LAK run on ScSbSe3, freestanding sheet, +0.8% biaxial strain in its plane (remark: doubtful) finished: electron affinity = 5.18 eV
r2SCAN meta-GGA run on CdBr2, sheet finished: electron affinity = 3.70 eV
r2SCAN meta-GGA run on CuCl2, sheet, -2.4% uniaxial strain in its plane, at right angles to a shortest lattice vector finished: electron affinity = 6.30 eV
r2SCAN meta-GGA run on Hf3TiS8, freestanding sheet, -3% biaxial strain in its plane finished: electron affinity = 5.61 eV
HSE06 hybrid DFT run on Ge2SeTe, freestanding sheet, -1.5% biaxial strain in its plane finished: electron affinity = 3.26 eV
GGA-PBEsol run on Al2Si2P3Br3, freestanding sheet (remark: doubtful) finished: electron affinity = 3.78 eV
PBEsol+U run on plutonium tribromide, freestanding sheet finished: electron affinity = 4.22 eV
TASK run on InSiTe3, freestanding sheet finished: electron affinity = 4.00 eV
optB86b-vdW run on Pt3S2Te2Se2, freestanding sheet, +2% biaxial strain in its plane finished: electron affinity = 4.48 eV
DFT-LDA run on CoCrS2Br2, freestanding sheet, +2% uniaxial strain along a shortest lattice vector, other dimensions held finished: electron affinity = 5.71 eV
vdW-DF run on InSbSiTe4, freestanding sheet (remark: doubtful) finished: electron affinity = 4.22 eV
GGA-PBEsol run on Sn2SeTe, freestanding sheet finished: electron affinity = 3.56 eV